With HSE, we obtain for Co2NiCu2Al5 [Cm] (on the lattice of Ru2NiCu2Al5) an electronic DOS in a window of about ±0.2 eV centered on the Fermi energy of 0.319 states/eV per atom. With r²SCAN, we obtain for TaTi5 [P6/mmm] a formation energy of 0.02 eV/atom. Calculations on a two-dimensional crystal of PbFI (+2% uniaxial strain in its plane, at right angles to a shortest lattice vector, other dimensions held) with LDA yield an EA of 4.59 eV. With OFR2, we obtain for alpha-Sn (+3% shear strain between [001] and [110]) an electronic DOS in a window of about ±0.2 eV centered on the Fermi energy of 0.045 states/eV per atom, an E(ε) − E(0) of 4.029 meV per atom and a shear stress of 0.854 GPa. Calculations on Ga7As6Sb [R3m] (+3% biaxial strain in the (0001) plane, other dimensions held) with r²SCAN yield an E(ε) − E(0) of 20.52 meV per atom and a direction-averaged in-plane stress σip (positive for tension) of 4.441 GPa. Calculations on Ga4Al3Sb2As5 [Imm2] with LAK (remark: doubtful: it includes the strain energy of another functional's geometry) yield a formation energy of -0.42 eV/atom. With OFR2, we obtain for YPt5As [P4/mmm] a formation energy of -0.73 eV/atom. With PET-OMAD-S+D3(BJ) (machine-learned potential), we obtain for ZnBi2Te [R3m] a compression modulus of 40 GPa. Calculations on 1T-TiS2 [P-3m1] with PET-OMAD-S (machine-learned potential) (remark: doubtful: it includes the strain energy of another functional's geometry) yield a formation energy of -1.36 eV/atom. Experiment gives it a formation enthalpy of -407.1 kJ/mol, or -1.4064 eV/atom (A (low-temperature solid), 298 K). With PET-OMat-S (machine-learned potential), we obtain for Ir2Co5Ni3 [P3m1] a lowest zone-center optical phonon frequency (negative if imaginary) of 38.77 cm⁻¹. Calculations on MgMoF6 [P-31c] (+0.8% biaxial strain in the (0001) plane) with GGA-PBEsol yield a volume of 13.2 Å^3/atom. Calculations on RhAgRu6 [P2/m] with MACE-MPA-0 (machine-learned potential) yield a G_VRH of 142.5 GPa, a VRH-averaged elastic modulus E of 362.1 GPa, a νH of 0.270, a longitudinal wave speed cL in a polycrystal of 6.186 km s⁻¹, a polycrystalline transverse sound velocity of 3.471 km s⁻¹ and a Debye temperature (elastic) of 473.4 K.